hexagonal Lu-Ir compound Lu$_5$Ir$_3$ in P6$_3$/mcm, No. 193 by DFT (r2SCAN) -> bulk elastic modulus 105 GPa
anatase hafnium dioxide in I4$_1$/amd, No. 141 by a calculation of effective masses (r²SCAN on HSE06's structure, without spin-orbit coupling) -> magnitude of the exchange splitting of the valence band edge 0.00 eV
cubic magnesium telluride in Fm$\bar{3}$m, No. 225 by r²SCAN+rVV10 -> heat of formation -0.99 eV/atom [observed: MgTe (wurtzite, P63mc): formation enthalpy -209.3 kJ/mol (298 K)]
monoclinic palladium dichloride in P2$_1$/c, No. 14 by DFT (r2SCAN) -> mass per unit volume 4.22 g cm⁻³, decomposition energy ΔE$_d$ (compound minus competing phases) -138 meV/atom, E$_{coh}$ 2.90 eV/atom [observed: PdCl2 (phase not stated): density 4.08 g/cm³ (291 K), cohesive energy 2.83 eV per atom (heats of formation)]
MoPt3Sb12 in R-3 by r²SCAN+rVV10 -> shear modulus μ 54 GPa, Young's modulus of elasticity 135 GPa
tetragonal palladium sulfide Pd$_2$S in P4$_2$/nnm, No. 134 by DFT (r2SCAN) -> mass per unit volume 7.45 g cm⁻³, decomposition energy ΔE$_d$ (compound minus competing phases) 196 meV/atom, E$_{coh}$ 3.86 eV/atom, N(E$_F$) 0.57 per eV per atom
BiMgZnAlTe2 in P3m1 by hybrid DFT (HSE06) -> computed energy gap 1.19 eV
AlGe4As in P3m1, temperature: 300 by Boltzmann equation in PET-MAD, on a structure that the potential relaxed and DFT didn't -> wave-like tunneling fraction of κ$_L$ at 300 K from the Boltzmann transport equation with a machine learning potential 0.27 %, fractional four-phonon scattering rate Γ$_4$/Γ$_{tot}$ of heat-carrying phonons at 300 K from the Boltzmann transport equation (BTE) using an ML interatomic potential 8.6 %, MLIP-BTE mean free path Λ$_{50}$ at 50% thermal conductivity accumulation at 300 K 236.1 nm, aa component of the lattice thermal conductivity tensor at 300 K (phonon Boltzmann equation, ML interatomic potential) 38.37 W/m·K, MLIP-BTE κ$_l$ ∥ b at 300 K 38.37 W/m·K, κ$_L$,c(300 K) from MLIP + phonon BTE 29.90 W/m·K